transition-state theory on optB88-vdW//r2SCAN+rVV10 (no better than guessing on published processes) run on bare W(110) versus amorphous Si3N4 with 4.3 NH2 and 4.3 NH per nm², initial uptake of MoCl5 after the inhibitor butyl(dimethylamino)dimethylsilane (100 Pa; a layer with a one-molecule gap in each cell wherever it stays), precursor at 10 Pa (remark: r2SCAN+rVV10 missed its lab check on sticking probabilities; first steps on ideal surfaces, not a film's selectivity; one patch of a glass that a learned potential made; the slab has a lower form; this approach missed its lab check on selectivity; uptake on Si3N4 may be too high; uptake on W(110) is rough) finished: orders of magnitude by which uptake on W(110) is faster than on Si₃N₄ at 250 °C = 0.0, orders of magnitude by which uptake on W(110) is faster than on Si₃N₄ at 400 °C = 0.0, orders of magnitude by which uptake on W(110) is faster than on Si₃N₄ at 550 °C = 0.4